Computed values

When Y2Ce3LaN6 in C2/m, no. 12 is calculated with r²SCAN, the V_zz at the La nucleus is 3.24 ×10²¹ V/m², the quadrupole asymmetry parameter for lanthanum is 0.38, the magnitude of e²qQ/h at the La site is 16.2 MHz, the highest NQR transition frequency for La is 3.41 MHz, the V_zz at the Y nucleus is -0.95 ×10²¹ V/m² and the quadrupole asymmetry parameter for yttrium is 0.33.

When In3IrRh2Mg3 in P-62m, no. 189 is calculated with r²SCAN, the Rh-4d N(E_F) per eV per Rh atom is 0.58, the Ir-5d N(E_F) per eV per Ir atom is 0.33, the In-5s N(E_F) per eV per In atom is 0.091 and the In-5p N(E_F) per eV per In atom is 0.51.

When NaPbTaO5 in C2/c is calculated with HSE, the theoretical band-gap energy is 2.61 eV.

We ran r²SCAN on CaIr2Ge2 in I4/mmm and found that its average Bader volume of Ca is 13.2 Å³, its average Bader volume of Ir is 21.6 Å³ and its average Bader volume of Ge is 16.6 Å³.

When TlCsGeOS2 in C2/m, no. 12 is calculated with HSE, the theoretical smallest direct gap is 3.59 eV, the theoretical band gap including spin-orbit coupling is 3.29 eV and the theoretical SOC-corrected minimum direct gap is 3.41 eV.

We ran r²SCAN on Pd2La5As in I4/mcm, no. 140 and found that its electronic density of states at the Fermi level N(E_F) is 1.06 per eV per atom.

When Sc4GaC2Bi in P-6m2, no. 187 is calculated with r²SCAN, the average volume per atom is 18.0 Å3/atom.

We ran r2SCAN+U on PaCr2BaO8 in P-1, no. 2 and found that its net spin moment with SOC is 3.00 μB per formula unit.

We ran r²SCAN on V2B in Fddd, no. 70 and found that its volume-specific absorption cross-section σ_abs/V of a small sphere in H₂O (400–700 nm) is 11 μm²/μm³ and its volume-specific absorption cross-section σ_abs/V of a small sphere in H₂O (700–1350 nm) is 3.8 μm²/μm³.

We ran r²SCAN on MnNi4Pt in F-43m and found that its plasma energy ħω_p is 4.74 eV, its √⟨v_F²⟩ is 3.31 ×10⁵ m/s, its ρλ is 9.41 ×10⁻¹⁶ Ω m² and its current spin polarisation P is 42 %.

When Bi3LaS6 in P2_1/m, no. 11 is calculated with r2SCAN+rVV10, the shortest Bi–S bond length is 2.66 Å and the shortest La–S bond length is 2.93 Å.

We ran HSE on Sc2YRb3Te6 in C2/m, no. 12 and found that its theoretical smallest direct gap is 2.44 eV, its theoretical band gap including spin-orbit coupling is 1.41 eV and its theoretical SOC-corrected minimum direct gap is 2.11 eV.

We ran r2SCAN+rVV10 on MgSbS2Cl in C2/m, no. 12 and found that its elastic stiffness C46 is 6.7 GPa.

We ran r²SCAN on IrCoFe in I4mm, no. 107 and found that its magnitude of m_s(Fe) with SOC is 3.14 μB, its magnitude of m_s(Co) with SOC is 2.10 μB, its magnitude of m_s(Ir) with SOC is 0.79 μB and its net spin moment with SOC is 5.86 μB per formula unit.

We ran r2SCAN+U on Cr2Mg2O7 in C2/m, no. 12 and found that its formation energy per atom is -2.26 eV/atom.

When InNiGd in P-62m, no. 189 is calculated with r²SCAN, the m(Gd) is 7.15 μB.